baddeleyite-type hafnium oxide, oxygen monovacancy neighboring a silicon-for-hafnium substitution, q = 0, 3-coordinate O site, point group C1
functional: PBEsol at r2SCAN's lattice
mean Si–O distance (defect Si to 2 O neighbours): 1.734 Å